Calculated properties

formula, space group, system, method, defect formation energy [eV]
alpha-CuN2O6, -, "point defect V(N)[0], site 2a at 0 0.78 0.47, N-rich", DFT-r2SCAN, 2.25
Fe25Ba6S27, P-4m2, "point defect V(Fe)[0], site 8l at 0.38 0.38 0.62, Fe-rich", DFT-r2SCAN, -0.22
TaPd2, Immm, "neutral Ta vacancy, Ta-rich", DFT-r2SCAN, 2.72
half-Heusler NiScSb, -, "point defect V(Sc)[0], Sc-rich", DFT-r2SCAN, 3.50